orthorhombic BaF5In in P212121, No. 19 was studied in r²SCAN shifted to the HSE06 gap, where its static index of refraction (electronic only) equals 1.56, its ε_inf equals 2.44, its RI at 589 nm equals 1.57, its optical birefringence (λ → ∞) equals 0.020, its optical birefringence at 589 nm equals 0.021 and its Abbe number equals 80. triclinic Ca4Nb2O9 in P-1, No. 2 was studied in r²SCAN, where its electron density-of-states effective mass equals 2.7 m₀, its effective density of states in the conduction band at 300 K equals 1.1e+20 per cm³, its energy separation between the two lowest conduction bands equals 0.38 eV, its hole eff. mass equals 11 m₀, its density of states effective mass of holes equals 8.9 m₀ and its N_v at 300 K equals 6.6e+20 per cm³. tetragonal Al2La2Mg in P4/mbm, No. 127 was studied in r²SCAN, where its magnetization equals 0.076 T and its spin polarization at the Fermi level equals -2 %. Within r²SCAN, Ni4ZnAl3 in P4/mmm is found to have a Ni–Al nearest-neighbor distance of 2.45 Å and a Ni–Zn nearest-neighbor distance of 2.49 Å. Within r²SCAN, monoclinic Ag5CuGa4 in C2/m, No. 12 is found to have a ΔH_f of 0.08 eV/atom. SrIr4B4 in P42/n was studied in r²SCAN, where its DOS at the Fermi level (SOC included) equals 0.49 per eV per atom. Within r²SCAN, orthorhombic Bi2Pt3Sn in Cmcm, No. 63 is found to have an atomic volume of 22.1 Å³ per atom. KCaMoF6 in P-31c was studied in r²SCAN+U, where its net magnetic moment μ equals 0.33 μB/atom. Within r²SCAN+rVV10, monoclinic C15H11BF2N2 in C2/c, No. 15 is found to have an a-axis electron effective mass of 1.4 m₀, an out-of-plane (⊥ ab) electron effective mass m* of 27 m₀ and a m_e* along b of 30 m₀. CuZn7 in Fm-3m was studied in r²SCAN, where its real part of the dielectric function at 633 nm equals -37 and its absorptive part ε_2 of the complex permittivity for 633 nm light equals 15. monoclinic (H3O)2SiF6·2H2O in P21/c, No. 14 was studied in r²SCAN+rVV10 shifted to the HSE06 gap, where its refractive index n_b at 589 nm equals 1.38, its refractive index at 589 nm at 4° to the c axis equals 1.39 and its refractive index at 589 nm nearly normal to the bc plane equals 1.40. monoclinic F2NaO2V in P21, No. 4 was studied in r²SCAN shifted to the HSE06 gap, where its E_onset (direct absorption, α = 1/μm) equals 4.45 eV, its computed absorption onset relative to the band gap equals 0.59 eV, its E_onset (direct absorption, α = 10/μm) equals 4.47 eV, its direct absorption coefficient at 589 nm equals 0.00 per μm and its ideal PCE at 0.5 μm absorber thickness (direct transitions only) equals 0.0 %. Within r²SCAN shifted to the HSE06 gap, triclinic BaF7Sb in P-1, No. 2 is found to have a n (λ = 589 nm, E at 19° to b) of 1.49, a principal refractive index at 589 nm (34° from a) of 1.51 and a refractive index at 589 nm at 37° to the c axis of 1.52. TiNiAu2 in Pmmn was studied in r²SCAN, where its bulk modulus equals 175 GPa. Within r²SCAN, cubic NPtSc3 in Pm-3m, No. 221 is found to have a Sc 3d orbital occupancy per atom of 1.7, an occupied Sc 3d band center relative to the Fermi level of -2.36 eV, a Pt 5d orbital occupancy per atom of 9.0, an occupied Pt 5d band center relative to the Fermi level of -3.07 eV, a N 2p orbital occupancy per atom of 4.3 and an occupied N 2p band center relative to the Fermi level of -4.36 eV. monoclinic C8H11FeO5 in P21/m, No. 11 was studied in r²SCAN+rVV10, where its electron density-of-states effective mass equals 29 m₀, its effective density of states in the conduction band at 300 K equals 4e+21 per cm³, its CB1–CB2 separation within the CBM spin channel equals 0.04 eV, its hole eff. mass equals 3.2 m₀, its in-plane effective mass of holes equals 2.1 m₀ and its density of states effective mass of holes equals 6.6 m₀. Within r²SCAN, Pd5AlGe in P4/mmm is found to have a real part of the dielectric function at 633 nm of -7.2 and an absorptive part ε_2 of the complex permittivity for 633 nm light of 31. orthorhombic AlPd5Zn2 in Pbam, No. 55 was studied in r²SCAN, where its imaginary part of the dielectric constant due to interband transitions at 0.5 eV equals 59, its imaginary part of the dielectric constant due to interband transitions at 0.75 eV equals 45, its imaginary part of the dielectric constant due to interband transitions at 1 eV equals 49, its imaginary part of the dielectric constant due to interband transitions at 1.25 eV equals 48, its imaginary part of the dielectric constant due to interband transitions at 1.5 eV equals 33 and its imaginary part of the dielectric constant due to interband transitions at 2 eV equals 17. triclinic Ag2Br8OsRb in P-1, No. 2 was studied in r²SCAN+rVV10, where its max. atomic-sphere spin moment m_s equals 1.34 μ_B. Within r²SCAN, V6IrAs in Pm-3 is found to have a real part of the dielectric function at 633 nm of -8.7 and an absorptive part ε_2 of the complex permittivity for 633 nm light of 37. CsTl3Se2 in C2/m was studied in r²SCAN+rVV10, where its average Bader volume of Cs equals 38.0 Å^3, its average Bader volume of Tl equals 33.0 Å^3 and its average Bader volume of Se equals 35.8 Å^3. Bi2In2Te5 in P-3m1 was studied in r²SCAN+rVV10, where its bare plasma frequency ω_pl equals 3.18 eV, its rms electron group velocity at E_F equals 5.50 ×10⁵ m/s, its ρ_0 × λ equals 28.0 ×10⁻¹⁶ Ω m², its minimum plasma frequency equals 2.76 eV, its maximum Drude plasma frequency equals 3.37 eV and its ρ × λ (best axis) equals 25.4 ×10⁻¹⁶ Ω m². hexagonal Cu8Sn4Sr3 in P63mc, No. 186 was studied in r²SCAN, where its atomic volume equals 19.6 Å³ per atom. Within r²SCAN+U, orthorhombic MnNbO8Ti2 in Cmmm, No. 65 is found to have a Néel temperature of 20 K, a mean-field ordering temperature of 52 K, an asymptotic Curie temperature of -53 K, an energy span of the magnon dispersion of 6.8 meV and a maximum magnon velocity of 5.8 km/s. Within r²SCAN+U shifted to the HSE06 gap, MnF3 in P21/c is found to have an E_onset (direct absorption, α = 1/μm) of 2.79 eV, a computed absorption onset relative to the band gap of 0.14 eV, an E_onset (direct absorption, α = 10/μm) of 2.93 eV, a direct absorption coefficient at 589 nm of 0.00 per μm and an ideal PCE at 0.5 μm absorber thickness (direct transitions only) of 6.8 %. Within r²SCAN, Sc2MnFe2 in Pmmn is found to have a bare plasma frequency ω_pl of 1.94 eV, an rms electron group velocity at E_F of 1.83 ×10⁵ m/s, a ρ_0 × λ of 27.6 ×10⁻¹⁶ Ω m², a minimum plasma frequency of 1.35 eV, a maximum Drude plasma frequency of 2.64 eV and a ρ × λ (best axis) of 17.9 ×10⁻¹⁶ Ω m². Within r²SCAN+rVV10, monoclinic C6H2F4 in P21/c, No. 14 is found to have an average Bader volume of C of 9.2 Å^3, an average Bader volume of H of 5.4 Å^3 and an average Bader volume of F of 14.9 Å^3. triclinic C11H15ClN4O in P-1, No. 2 was studied in r²SCAN+rVV10 shifted to the HSE06 gap, where its n (λ = 589 nm, E at 41° to b) equals 1.54, its refractive index at 589 nm at 46° to the c axis equals 1.81 and its principal refractive index at 589 nm (34° from a) equals 2.02. Within r²SCAN, monoclinic O6PtSbSr2 in C2/m, No. 12 is found to have a c-axis hole effective mass of 1.6 m₀, a hole effective mass along b of 2.4 m₀ and a m_h* normal to the bc plane of 24 m₀. Within r²SCAN, Ba2IrAgZn6 in Fm-3m is found to have a bare plasma frequency ω_pl of 2.02 eV, an rms electron group velocity at E_F of 3.04 ×10⁵ m/s and a ρ_0 × λ of 45.0 ×10⁻¹⁶ Ω m². hexagonal As4Cs6V in P63mc, No. 186 was studied in r²SCAN+rVV10, where its electric field gradient (EFG) V_zz at vanadium nuclei equals 0.10 ×10²¹ V/m², its asymmetry parameter of the electric field gradient at V equals 0.17, its absolute value of the nuclear quadrupole coupling constant of vanadium equals 0.123 MHz and its max. NQR freq. (V) equals 0.026 MHz. orthorhombic RuTa2Zr in Immm, No. 71 was studied in r²SCAN, where its real part of the dielectric function at 633 nm equals 2.9 and its absorptive part ε_2 of the complex permittivity for 633 nm light equals 36.